Simulation summary

Within vdW-DF-cx, ZrSnGe2O8 in P-1, #2 (remark: doubtful: the cell and its end members may not have kept one structure) is found to have an alloy formation enthalpy from the P21/c parent compounds SnGeO4 and ZrGeO4 of -3.133 meV/atom.